Computed values

amorphous indium gallium oxide with an atomic In:Ga ratio of 1:5, Ga atom (bonded to 4 O at 1.81 to 1.90 Å), sample 7, generated by quenching, no defect introduced / r2SCAN with semicore states (remark: such values missed their lab check; a learned potential made the glass) / ⁷¹Ga quadrupolar coupling constant C_Q: 16.5 MHz
amorphous In-Ga oxide (In:Ga = 2:1), Ga atom (bonded to 5 O; 3.86 Å from the defect) at an O vacancy holding one H (charge +1; as H on metal; the missing O was bonded to 4 In; nearest metals In at 2.2 Å, In at 2.2 Å, In at 2.4 Å, In at 2.6 Å and In at 3.6 Å) / DFT-r2SCAN (remark: such values missed their lab check; a learned potential made the glass) / ⁷¹Ga quadrupolar coupling constant C_Q: -22.9 MHz / EFG asymmetry parameter η: 0.65